First-principles data

1. Zr₆NO [P3̄1c, #163], substitutional P impurity at the O site, 1 in every 4 substituted: DFT (r2SCAN) density of states within about 0.4 eV of the Fermi level 0.628 states/eV per atom
2. YNiAl₃ [Pnma, #62]: rev-vdW-DF2 density of states within about 0.4 eV of the Fermi level 0.453 states/eV per atom
3. W₃Al [Pm3̄n, #223], substitutional Cd impurity at the Al site, 1 in every 8 substituted: BEEF-vdW density of states within about 0.4 eV of the Fermi level 0.383 states/eV per atom
4. MgNi₂AsO₆ [R3, #146], substitutional Ag impurity at the Ni site (site 2 of 2), 1 in every 8 substituted: DFT (PBEsol) density of states within about 0.4 eV of the Fermi level 0.312 states/eV per atom, spin polarisation near the Fermi level 44.53 %, net spin moment of the cell 9 μB, largest spin moment on one atom 1.159 μB
5. Ta2CN [P-3m1]: hybrid DFT (HSE06) density of states within about 0.4 eV of the Fermi level 0.334 states/eV per atom
6. Cr₂₃C₆ [Fm3̄m, #225], substitutional Fe impurity at the Cr site (12-fold site), 1 in every 23 substituted: r2SCAN+rVV10 density of states within about 0.4 eV of the Fermi level 0.750 states/eV per atom
7. Ir₈AgPtCu₂ [Imm2, #44]: DFT-LDA density of states within about 0.4 eV of the Fermi level 1.235 states/eV per atom
8. Pt5Cu2Ga [Pbam]: DFT (r2SCAN) density of states within about 0.4 eV of the Fermi level 0.577 states/eV per atom
9. ScCoNiGa [F-43m], neutral Co-on-Sc antisite, 32-atom cell: DFT (PBEsol) density of states within about 0.4 eV of the Fermi level 0.749 states/eV per atom, spin polarisation near the Fermi level -11.70 %, net spin moment of the cell 5.691 μB, largest spin moment on one atom 1.373 μB
10. Mg3ZrAu2 [Pmc21], neutral Zr-on-Mg antisite (next to 5 Au, 4 Mg and 4 Zr), 24-atom cell: DFT (PBEsol) density of states within about 0.4 eV of the Fermi level 0.590 states/eV per atom
11. TiAgZn₆ [P4/mmm, #123], substitutional Sc impurity at the Ti site, 1 in every 4 substituted: DFT (r2SCAN) density of states within about 0.4 eV of the Fermi level 0.338 states/eV per atom
12. Ir₅Rh₃ [P4/mmm, #123]: DFT (PBEsol) density of states within about 0.4 eV of the Fermi level 1.078 states/eV per atom, shear modulus (Hill average) 215.0 GPa, Young's modulus (Hill average) 536.5 GPa, elastic constant C11 669.8 GPa, elastic constant C12 156.8 GPa, elastic constant C13 240.6 GPa